ZnCdGe2O6 (R3) was studied in HSE06@PBE, where its calculated energy band gap equals 3.00 eV.